trigonal Lu2InGaSe6 (P-3m1, no. 164)
functional: optB88-vdW
remark: doubtful: the cell isn't fully relaxed
enthalpy of formation: -0.9 eV atom⁻¹

InAlN2 (P3m1)
functional: PBE
remark: doubtful: it includes the strain energy of another functional's geometry
enthalpy of formation: -0.5 eV atom⁻¹